According to HSE06 ΔSCF on r2SCAN+rVV10 geometries, a C atom (bonded to 3 H and Al; one of 2 alike) of intact adsorbed AlMe2(OiPr) on amorphous SiO2 with 4.1 Si-CH3 per nm² (coverage 0.69 per nm²) (remark: its lab check passed, but had no case like this; one small patch, and a learned potential made the glass) has a core-level C 1s binding energy (from the vacuum level of the adsorbate-free surface, calibrated to one measured line) of 288.04 eV.